Simulation summary

A surface Co atom (bonded to 9 Co, and to N of the adsorbate; 0.2 Å above the adsorbate-free surface's top heavy atom) beside intact adsorbed N2 on clean (0001) surface of cobalt (surface coverage 1.19 nm⁻²) was studied in RPBE ΔSCF on r2SCAN+rVV10 geometries (remark: about the mean of a spin-split line), where its Co 2p3/2 BE shift from the substrate signal equals 0.03 eV.